DFT results

- beta-SiC, tungsten atom occupying a carbon lattice site (W_C), charge state +2, off-center W, free-carrier scattering neglected, defect concentration 1×10²⁰ cm⁻³: HSE06 (partly with r2SCAN force constants) + T-matrix and Boltzmann transport (remark: the same calculation in r2SCAN missed its lab check on dopants that give free carriers; the defect's scattering is probably a little low; may not be converged in the phonon mesh; from a small supercell, whose images affect the defect strongly) relative reduction in κph (300 K) 76 %, thermal resistivity increment ΔW (300 K) 5.8 m K/kW
- α-Al2O3 [R-3c, #167], scandium atom occupying an aluminum lattice site (Sc_Al), isotropic average, with 1e20 neutral defects per cm³: PBEsol (partly with r2SCAN force constants) + T-matrix and Boltzmann transport (remark: the same calculation in r2SCAN missed its lab check) relative reduction in κph (300 K) 12 %, thermal resistivity increment ΔW (300 K) 3.7 m K/kW
- monoclinic Ga2O3, interstitial fluorine atom (F_i), direction-averaged, q = -1, n_def = 1e20 cm⁻³, carrier-phonon scattering not included: HSE06 (partly with r2SCAN force constants) + T-matrix and Boltzmann transport (remark: the same calculation in r2SCAN missed its lab check on dopants that give free carriers; the defect's scattering is probably a little low; probably a little high, from the phonon mesh) relative reduction in κph (300 K) 12 %, thermal resistivity increment ΔW (300 K) 8.3 m K/kW
- w-AlN, boron atom occupying a nitrogen lattice site (B_N), direction-averaged, q = -2, n_def = 1e20 cm⁻³, carrier-phonon scattering not included: r2SCAN + T-matrix and Boltzmann transport (remark: this method missed its lab check on dopants that give free carriers; the defect's scattering is probably a little low; the change in the bonds probably reaches beyond the atoms calculated) relative reduction in κph (300 K) 45 %, thermal resistivity increment ΔW (300 K) 2.4 m K/kW
- cubic GaAs, interstitial tungsten atom (W_i), electrically neutral, 1x10^20 defects/cc: HSE06 (partly with r2SCAN force constants) + T-matrix and Boltzmann transport (remark: the same calculation in r2SCAN missed its lab check; from a small supercell, whose images affect the defect strongly) relative reduction in κph (300 K) 59 %, thermal resistivity increment ΔW (300 K) 31 m K/kW
- zinc-blende InAs [F-43m], Sn on In's site, charge +1, no free-carrier scattering, 1e20 defects/cm³: HSE06 (partly with r2SCAN force constants) + T-matrix and Boltzmann transport (remark: the same calculation in r2SCAN missed its lab check on dopants that give free carriers; the defect's scattering is probably a little low) relative reduction in κph (300 K) 7.4 %, thermal resistivity increment ΔW (300 K) 2.9 m K/kW
- zinc blende GeSi, vanadium atom occupying a germanium lattice site, ordered structure, charge state -1, 2 unpaired electrons, free-carrier scattering neglected, defect concentration 1 × 10²⁰ cm⁻³: HSE06 (partly with r2SCAN force constants) + T-matrix and Boltzmann transport (remark: the same calculation in r2SCAN missed its lab check on dopants that give free carriers; leaves out scattering by the defect's spin or reorientation; from a small supercell, whose images affect the defect strongly; the real, disordered material conducts heat much less well) relative reduction in κph (300 K) 59 %, thermal resistivity increment ΔW (300 K) 11 m K/kW
- β-Si3N4 [P63/m, #176], phosphorus atom occupying a nitrogen lattice site (P_N), 6h N site, charge +1, 1 unpaired electron, no free-carrier scattering, 1e20 defects/cm³, averaged over directions: r2SCAN + T-matrix and Boltzmann transport (remark: this method missed its lab check on dopants that give free carriers; the defect's scattering is probably a little low; leaves out scattering by the defect's spin or reorientation; this method makes the pure crystal's conductivity far too high; a defect's relative effect may be much too large) relative reduction in κph (300 K) 62 %